[HSE06] monoclinic La4SbAs2Te (P2/m) (remark: without LO-TO splitting): highest-frequency Γ mode without LO–TO splitting = 166 cm-1
[r²SCAN] tetragonal CrPt6Sb (P4/mmm): D(E) averaged from about 0.2 eV below to about 0.2 eV above EF = 0.951 states/eV per atom, spin polarization ratio near the Fermi energy = 46.84 %, largest single-site spin moment (m_max) = 3.446 Bohr magnetons
[OFR2] hexagonal CaAu2 (P6/mmm): heat of formation = -0.69 eV/atom
[PBEsol+DMFT] cubic Pd3Sn (Fm-3m), same cell size and shape as Li3Sn: highest long-lived on-site d-electron moment in the paramagnetic (PM) phase = 0.014 Bohr magnetons, largest unscreened (instantaneous) d-shell local moment = 0.676 Bohr magnetons, quasiparticle mass renormalization = 1.035
[HSE06+BSE] LaAlF6 (Fm-3m), +1% uniaxial strain along [110] (remark: doubtful): Eb (lowest direct exciton) = 2.869 eV, spectral position of the lowest-energy bright exciton = 6.557 eV, refractive index n at 589 nm with electron-hole interaction = 1.417
[SevenNet-l3i5 (machine-learned potential)] rhombohedral VSi3C4 (R3m): minimum optical phonon frequency ω_min at the Γ point (imaginary modes negative) = 102.6 cm-1
[CHGNet 0.3.0 (machine-learned potential)] orthorhombic Si2CGe (Pmc2_1), -1% (100) biaxial strain (remark: doubtful: it relaxed to a cell whose proportions differ from the given one's by over 8%): atomic volume = 14.8 Å³ per atom
[r²SCAN] monoclinic Ni3AgSn2Sb (Cm), under 16 GPa: length of lattice vector a = 11.58 Å, b-axis lattice constant = 3.995 Å, lattice constant c = 4.908 Å, crystal density = 9.871 g/cm³, mean nearest-neighbour distance = 2.460 Å, shortest Ni–neighbor distance in the first coordination shell = 2.415 Å
[rev-vdW-DF2] trigonal Zr3PtS8 (P-3m1): average electron effective mass = 0.59 mₑ
[HSE06] orthorhombic copper cadmium germanium selenide (Cu2CdGeSe4) (Aem2) (remark: doubtful: it includes the strain energy of another functional's geometry): energy difference ΔE with respect to the I-42m ordered configuration = 25.00 meV atom⁻¹
[r²SCAN] Cs5CoSeO2 (P4/mmm): net spin moment = 0.22 Bohr magnetons per atom
[rev-vdW-DF2] triclinic scandium thiophosphate (ScPS4) (P-1), -1.5% (001) biaxial strain: directionally averaged hole effective mass (harmonic mean) = 1.218 mₑ, strain energy = 2.729 meV atom⁻¹, mean in-plane normal stress in the tension-positive convention = -1.275 GPa
[HSE06] orthorhombic Zr2NiPt (Pmc2_1): atomic volume = 17.8 Å³ per atom
[TM] tetragonal ScMn2Al5 (I4/mmm): net spin moment = 0.00 Bohr magnetons per atom
[EV93] monoclinic Co2IrPd (P2_1/m): net spin moment = 1.12 Bohr magnetons per atom
[PBEsol+DMFT] rhombohedral FeMn3Ni3 (R3m): highest long-lived on-site d-electron moment in the paramagnetic (PM) phase = 0.584 Bohr magnetons, largest unscreened (instantaneous) d-shell local moment = 2.145 Bohr magnetons, quasiparticle mass renormalization = 1.703